Calculated properties

| Crystal | Space group | Case | Functional | Remark | Formation energy from the elements [eV per atom] | expt. |
|---|---|---|---|---|---|---|
| TiSnS3Se | P3m1 | - | PET-OMAD-S+D3(BJ) (machine-learned potential) | - | -0.92 | - |
| SiTi | I-4m2 | - | DFT-LDA | - | -0.35 | SiTi (orthorhombic, Pnma): formation enthalpy = -39.2 kcal/mol, or -0.85 eV/atom |
| Sn2CdSeTe2 | P3m1 | - | GGA-PBEsol | - | -0.32 | - |
| Ga2Se2Te | R3m | - | optB88-vdW | - | -0.35 | - |
| PdCoB2 | I-4m2 | - | GGA-PBE | - | -0.15 | - |
| ordered Al0.4Sc0.6N | Immm | - | GGA-PBEsol | - | -1.73 | - |
| Ge2Sn2S3Te | Pmmm | - | GGA-PBE | - | -0.22 | - |
| Sc2TaNbO8 | C2 | - | SevenNet-l3i5 (machine-learned potential) | - | -3.05 | - |
| YInAlN3 | P-3m1 | ordered, space group P-3m1, 0% unlike pairs | GGA-PBE | - | -0.68 | - |
| TiNbN2 | Pmm2 | - | DFT-LDA | doubtful: it includes the strain energy of another functional's geometry | -1.69 | - |
| Ta2NbVGe2 | P3m1 | - | GGA-PBE | - | 0.09 | - |
| ordered AlP0.5Sb0.5 | R-3m | - | GGA-PBEsol | - | -0.17 | - |
| NbN | Fm-3m | - | AM05 | - | -1.29 | NbN (ε, hexagonal, P63/mmc): formation enthalpy = -234 kJ/mol |
| SrCdP | P-6m2 | - | GGA-PBE | - | -0.56 | - |
| Y2O3 | R-3c | - | RPBE | doubtful: it includes the strain energy of another functional's geometry | -3.37 | Y2O3 (Ia-3): formation enthalpy = -3.9494 eV/atom (298 K) |
| Hg3Sb2 | Pn-3m | - | PET-OMat-S (machine-learned potential) | - | 0.20 | - |
| InAlPAs | Pmm2 | - | PET-MAD-S 1.6 (machine-learned potential) | - | -0.51 | - |
| PtZnSeTe | P4/mmm | - | GGA-PBEsol | - | -0.20 | - |
| CoFe | R-3m | - | GGA-PBEsol | - | 0.07 | - |
| CoCu | P-6m2 | - | GGA-PBEsol | - | 0.16 | - |
| KNaMg2As2 | P4mm | - | PET-OMAD-S (machine-learned potential) | - | -0.65 | - |
| Sc3PbC | Pm-3m | - | PET-MAD-S 1.6 (machine-learned potential) | - | -0.84 | - |
| ordered Ta1.5Nb1.5C2 | P3m1 | - | DFT-LDA | - | -0.40 | - |
| Mg2SnSiSb4 | I-4 | - | SevenNet-0 (machine-learned potential) | - | -0.10 | - |
| RhCo3 | P-6m2 | - | GGA-PBE | - | 0.05 | - |
| HgBe2S2Se | Imm2 | - | GGA-PBEsol | - | -0.68 | - |
| B5N3As2 | R3m | - | PET-MAD-S 1.6 (machine-learned potential) | - | -0.15 | - |
| CsNaSeO4 | P-3m1 | - | MACE-MPA-0+D3(BJ) (machine-learned potential) | - | -1.52 | - |
| K5CsS6 | Amm2 | - | r²SCAN | doubtful: it includes the strain energy of another functional's geometry | -1.12 | - |
| AuLi2AsS4 | P-42m | - | GGA-PBEsol | - | -0.50 | - |
| Cu2NbSbO6 | R-3 | - | GGA-PBE | - | -1.45 | - |
| CsLiCdF4 | P4/mmm | - | rVV10 | - | -2.44 | - |